monoclinic double perovskite NbNdBa2O6 (#12)
functional: r2SCAN
frequency of the most intense IR-active phonon: 470 1/cm
intensity of the strongest IR band: 1727 km/mol
total IR intensity: 13494 km/mol
highest infrared-active longitudinal optical mode frequency: 678 1/cm

Bi14WO24 (P1)
functional: r2SCAN
frequency of the most intense IR-active phonon: 202 1/cm
intensity of the strongest IR band: 2370 km/mol
total IR intensity: 34829 km/mol
highest infrared-active longitudinal optical mode frequency: 935 1/cm

KS3 (#14)
functional: r2SCAN+rVV10 and r2SCAN
frequency of the most intense IR-active phonon: 496 1/cm
intensity of the strongest IR band: 51.2 km/mol
total IR intensity: 355 km/mol
highest infrared-active longitudinal optical mode frequency: 511 1/cm

La6Ge2RuS14 (#143)
functional: r2SCAN
frequency of the most intense IR-active phonon: 258 1/cm
intensity of the strongest IR band: 1436 km/mol
total IR intensity: 9243 km/mol
highest infrared-active longitudinal optical mode frequency: 435 1/cm

BiLaO2Se (#11)
functional: r2SCAN
frequency of the most intense IR-active phonon: 250 1/cm
intensity of the strongest IR band: 1469 km/mol
total IR intensity: 4848 km/mol
highest infrared-active longitudinal optical mode frequency: 512 1/cm

Sr2ScAlO5 (Ima2)
functional: r2SCAN
frequency of the most intense IR-active phonon: 798 1/cm
intensity of the strongest IR band: 799 km/mol
total IR intensity: 7336 km/mol
highest infrared-active longitudinal optical mode frequency: 874 1/cm

AlGeTe (R-3m)
functional: r2SCAN+rVV10 and r2SCAN
frequency of the most intense IR-active phonon: 266 1/cm
intensity of the strongest IR band: 383 km/mol
total IR intensity: 453 km/mol
highest infrared-active longitudinal optical mode frequency: 405 1/cm

WMgF6 (#148)
functional: r2SCAN+U and HSE06
frequency of the most intense IR-active phonon: 530 1/cm
intensity of the strongest IR band: 1035 km/mol
total IR intensity: 2417 km/mol
highest infrared-active longitudinal optical mode frequency: 665 1/cm